Calculated properties

Q: What does r2SCAN meta-GGA give for C replacing Ge at a full screw dislocation in cubic Ge (#227) (Burgers vector 1/2⟨110⟩, line along ⟨110⟩, core structure: glide set, reconstructed with a double period, one defect per 16.1 Å of line)?
A: The distance from C to its nearest atom (in the bulk, charge 0) is 2.10 Å, the Löwdin charge of C (in the bulk, charge 0) is -0.61 e and the relaxation volume (in the bulk, charge 0) is -27.0 Å³.

Q: What does r2SCAN meta-GGA give for C on N's site at the threading screw (c-type) dislocation in AlN (P63mc) (Burgers vector [0001], line along [0001], lowest core structure found, one defect per 10.0 Å of line)?
A: The distance from C to its nearest atom (at the core, charge -1) is 2.11 Å, the Löwdin charge of C (at the core, charge -1) is -0.97 e, the distance of its best site from the core's centre (charge -1) is 1.9 Å and the excess Voronoi volume of its best site in the clean core (charge -1) is 24.5 %.

Task: estimate the r2SCAN meta-GGA result for As-site C at the 90° Al-core Shockley partial in cubic AlAs (#216) (Burgers vector 1/6⟨112⟩, line along ⟨110⟩, glide plane (111), core structure: glide set, with the double-period reconstruction, one defect per 16.1 Å of line).
Answer: distance from C to its nearest atom (in the bulk, charge -1) 2.02 Å and Löwdin charge of C (in the bulk, charge -1) -1.05 e